First-principles data

- 3R-TaS2: r²SCAN+rVV10 N(E) within ~0.2 eV of EF 0.716 states/eV per atom, average vF 2.789 10⁵ m/s